Simulation summary

Crystal, Symmetry, Theory, Result
YFe5Ga7, "Imm2, No. 44", r²SCAN, "electrons per atom (filled shells, Y 4d) 2.4; band centre from the Fermi level (filled shells, Y 4d) -2.76 eV; electrons per atom (filled shells, Fe 3d) 6.8; band centre from the Fermi level (filled shells, Fe 3d) -2.59 eV; electrons per atom (filled shells, Ga 4s) 1.1; band centre from the Fermi level (filled shells, Ga 4s) -6.87 eV"
Mn2TiTe4, "C2/m, No. 12", r²SCAN, "electrons per atom (filled shells, Mn 3d) 5.4; band centre from the Fermi level (filled shells, Mn 3d) -3.83 eV; electrons per atom (filled shells, Ti 3d) 2.8; band centre from the Fermi level (filled shells, Ti 3d) -2.20 eV; electrons per atom (filled shells, Te 5s) 1.8; band centre from the Fermi level (filled shells, Te 5s) -11.57 eV"
Mg6Ir2Zn, "P42/mnm, No. 136", r²SCAN, "electrons per atom (filled shells, Ir 5d) 8.8; band centre from the Fermi level (filled shells, Ir 5d) -2.29 eV; electrons per atom (filled shells, Zn 3d) 10; band centre from the Fermi level (filled shells, Zn 3d) -7.92 eV"
KCd4Sb3, "R-3m, No. 166", r2SCAN+rVV10, "electrons per atom (filled shells, K 3p) 6.0; band centre from the Fermi level (filled shells, K 3p) -14.76 eV; electrons per atom (filled shells, Cd 4d) 10; band centre from the Fermi level (filled shells, Cd 4d) -9.26 eV; electrons per atom (filled shells, Sb 5s) 1.8; band centre from the Fermi level (filled shells, Sb 5s) -9.39 eV"
ScFePd4Ga2, "P4/mmm, No. 123", r²SCAN, "electrons per atom (filled shells, Ga 4s) 1.2; band centre from the Fermi level (filled shells, Ga 4s) -7.20 eV; electrons per atom (filled shells, Ga 4p) 2.5; band centre from the Fermi level (filled shells, Ga 4p) -3.46 eV"
Ca7SeCl12, R-3, r2SCAN+rVV10, "electrons per atom (filled shells, Se 4p) 5.5; band centre from the valence band top (filled shells, Se 4p) -0.24 eV; electrons per atom (filled shells, Cl 3p) 5.8; band centre from the valence band top (filled shells, Cl 3p) -1.86 eV"
Sc2PTe, "P63/mmc, No. 194", r²SCAN, "electrons per atom (filled shells, Sc 3d) 1.9; band centre from the Fermi level (filled shells, Sc 3d) -2.83 eV; electrons per atom (filled shells, P 3p) 4.1; band centre from the Fermi level (filled shells, P 3p) -3.43 eV; electrons per atom (filled shells, Te 5s) 1.7; band centre from the Fermi level (filled shells, Te 5s) -12.15 eV"
V2GaN, "R3m, No. 160", r²SCAN, "electrons per atom (filled shells, N 2p) 4.1; band centre from the Fermi level (filled shells, N 2p) -6.57 eV"
Hf6NiGa2, "P-62m, No. 189", r²SCAN, "electrons per atom (filled shells, Hf 5d) 3.0; band centre from the Fermi level (filled shells, Hf 5d) -1.66 eV; electrons per atom (filled shells, Ni 3d) 8.7; band centre from the Fermi level (filled shells, Ni 3d) -2.78 eV; electrons per atom (filled shells, Ga 4s) 1.1; band centre from the Fermi level (filled shells, Ga 4s) -6.54 eV"
FrGdW2O8, C2/c, r2SCAN+U, "electrons per atom (filled shells, Gd 5d) 1.1; band centre from the valence band top (filled shells, Gd 5d) -2.74 eV; electrons per atom (filled shells, Gd 4f) 7.1; band centre from the valence band top (filled shells, Gd 4f) -2.52 eV; electrons per atom (filled shells, W 5d) 3.0; band centre from the valence band top (filled shells, W 5d) -3.76 eV"
PaNp2S6, Immm, r²SCAN, "electrons per atom (filled shells, Pa 6d) 2.6; electrons per atom (filled shells, Pa 5f) 1.7; band centre from the Fermi level (filled shells, Pa 5f) -2.28 eV; electrons per atom (filled shells, Np 6d) 2.0; electrons per atom (filled shells, Np 5f) 4.1; band centre from the Fermi level (filled shells, Np 5f) -0.91 eV"
Pd8Ge2Se, "C2/m, No. 12", r²SCAN, "electrons per atom (filled shells, Pd 4d) 9.3; band centre from the Fermi level (filled shells, Pd 4d) -2.94 eV; electrons per atom (filled shells, Ge 4s) 1.4; band centre from the Fermi level (filled shells, Ge 4s) -9.71 eV; electrons per atom (filled shells, Ge 4p) 2.7; band centre from the Fermi level (filled shells, Ge 4p) -4.48 eV"
NaTmGeO4, "Pnma, No. 62", r²SCAN, "electrons per atom (filled shells, O 2p) 5.0; band centre from the valence band top (filled shells, O 2p) -1.66 eV"
RhGa5, Cmcm, r²SCAN, "electrons per atom (filled shells, Rh 4d) 8.4; band centre from the Fermi level (filled shells, Rh 4d) -3.12 eV; electrons per atom (filled shells, Ga 4s) 1.1; band centre from the Fermi level (filled shells, Ga 4s) -6.33 eV; electrons per atom (filled shells, Ga 4p) 1.9; band centre from the Fermi level (filled shells, Ga 4p) -4.02 eV"
CaAu3AlSn, "C2/c, No. 15", r²SCAN, "electrons per atom (filled shells, Sn 5p) 3.0; band centre from the Fermi level (filled shells, Sn 5p) -2.98 eV"
LaRu4P4, "P4/mmm, No. 123", r²SCAN, "electrons per atom (filled shells, La 5d) 2.0; band centre from the Fermi level (filled shells, La 5d) -3.28 eV; electrons per atom (filled shells, La 4f) 0.2; band centre from the Fermi level (filled shells, La 4f) -2.11 eV; electrons per atom (filled shells, Ru 4d) 7.4; band centre from the Fermi level (filled shells, Ru 4d) -3.06 eV"
BaSrMo2O8, "I-4m2, No. 119", r²SCAN, "electrons per atom (filled shells, Ba 5p) 5.9; band centre from the valence band top (filled shells, Ba 5p) -9.14 eV; electrons per atom (filled shells, Mo 4d) 3.4; band centre from the valence band top (filled shells, Mo 4d) -3.12 eV; electrons per atom (filled shells, O 2p) 4.9; band centre from the valence band top (filled shells, O 2p) -1.43 eV"
Ti2WPd, P4/mmm, r²SCAN, "electrons per atom (filled shells, Ti 3d) 2.8; band centre from the Fermi level (filled shells, Ti 3d) -1.93 eV; electrons per atom (filled shells, W 5d) 5.2; band centre from the Fermi level (filled shells, W 5d) -1.97 eV; electrons per atom (filled shells, Pd 4d) 9.2; band centre from the Fermi level (filled shells, Pd 4d) -3.93 eV"
Ag6SiF12, "R-3, No. 148", r²SCAN, "electrons per atom (filled shells, Ag 4d) 9.7; band centre from the Fermi level (filled shells, Ag 4d) -1.76 eV; electrons per atom (filled shells, Si 3p) 0.6; band centre from the Fermi level (filled shells, Si 3p) -6.84 eV; electrons per atom (filled shells, F 2p) 5.7; band centre from the Fermi level (filled shells, F 2p) -4.51 eV"
Na2Rh2GeS6, C2/m, r²SCAN, "electrons per atom (filled shells, Rh 4d) 7.8; band centre from the valence band top (filled shells, Rh 4d) -2.16 eV; electrons per atom (filled shells, Ge 4s) 1.3; band centre from the valence band top (filled shells, Ge 4s) -8.62 eV; electrons per atom (filled shells, Ge 4p) 2.1; electrons per atom (filled shells, S 3p) 4.6"
NdRu2B2, "Fddd, No. 70", r²SCAN, "electrons per atom (filled shells, Nd 5d) 1.9; band centre from the Fermi level (filled shells, Nd 5d) -2.56 eV; electrons per atom (filled shells, Ru 4d) 7.2; band centre from the Fermi level (filled shells, Ru 4d) -2.59 eV; electrons per atom (filled shells, B 2p) 2.3; band centre from the Fermi level (filled shells, B 2p) -3.17 eV"
CdF2·2H2O, "C2/m, No. 12", r2SCAN+rVV10, "electrons per atom (filled shells, F 2p) 5.7; band centre from the valence band top (filled shells, F 2p) -2.09 eV"
MoCrNiRu, Pmmm, r²SCAN, "electrons per atom (filled shells, Ru 4d) 7.3; band centre from the Fermi level (filled shells, Ru 4d) -3.08 eV"
Tm5Os4Ge10, P4/mbm, r²SCAN, "electrons per atom (filled shells, Tm 5d) 2.1; band centre from the Fermi level (filled shells, Tm 5d) -2.96 eV; electrons per atom (filled shells, Os 5d) 7.2; band centre from the Fermi level (filled shells, Os 5d) -2.65 eV; electrons per atom (filled shells, Ge 4s) 1.4; band centre from the Fermi level (filled shells, Ge 4s) -8.98 eV"
InICl2, C2/m, r2SCAN+rVV10, "electrons per atom (filled shells, In 5s) 0.9; band centre from the valence band top (filled shells, In 5s) -5.89 eV; electrons per atom (filled shells, In 5p) 1.5; electrons per atom (filled shells, I 5p) 5.1; band centre from the valence band top (filled shells, I 5p) -1.02 eV; electrons per atom (filled shells, Cl 3p) 5.4"
BaPdAgIn, R3m, r²SCAN, "electrons per atom (filled shells, Ba 5p) 6.0; band centre from the Fermi level (filled shells, Ba 5p) -14.10 eV; electrons per atom (filled shells, Pd 4d) 9.5; band centre from the Fermi level (filled shells, Pd 4d) -2.80 eV; electrons per atom (filled shells, Ag 4d) 9.8; band centre from the Fermi level (filled shells, Ag 4d) -5.17 eV"
ZnC6H2O4N2·2H2O, "P-1, No. 2", r2SCAN+rVV10, "electrons per atom (filled shells, Zn 3d) 10; band centre from the valence band top (filled shells, Zn 3d) -3.91 eV; electrons per atom (filled shells, C 2p) 2.3; band centre from the valence band top (filled shells, C 2p) -5.60 eV; electrons per atom (filled shells, O 2p) 4.8; band centre from the valence band top (filled shells, O 2p) -3.30 eV"
NiZn4, "I4/m, No. 87", r²SCAN, "electrons per atom (filled shells, Ni 3d) 9.1; band centre from the Fermi level (filled shells, Ni 3d) -1.87 eV; electrons per atom (filled shells, Zn 3d) 10; band centre from the Fermi level (filled shells, Zn 3d) -7.93 eV"
CoPuF6, R-3, r2SCAN+U, "electrons per atom (filled shells, F 2p) 5.5; band centre from the valence band top (filled shells, F 2p) -3.88 eV"
C18H14ClNO4, P-1, r2SCAN+rVV10, "electrons per atom (filled shells, N 2p) 3.3; band centre from the valence band top (filled shells, N 2p) -6.30 eV; electrons per atom (filled shells, Cl 3p) 5.2; band centre from the valence band top (filled shells, Cl 3p) -2.64 eV"
natrochalcite-type NaNi2H3S2O10, -, r2SCAN+U, "electrons per atom (filled shells, O 2p) 5.0; band centre from the valence band top (filled shells, O 2p) -3.73 eV"
La3Ni2Ru4, "P-1, No. 2", r²SCAN, "electrons per atom (filled shells, La 5d) 2.3; band centre from the Fermi level (filled shells, La 5d) -2.52 eV; electrons per atom (filled shells, La 4f) 0.3; band centre from the Fermi level (filled shells, La 4f) -1.63 eV; electrons per atom (filled shells, Ni 3d) 8.8; band centre from the Fermi level (filled shells, Ni 3d) -1.68 eV"